Computed values

With RPA@r²SCAN, we obtain for InScN2 (No. 187) an E − E(P-3m1 order, 50% unlike pairs) of 23.72 meV/atom.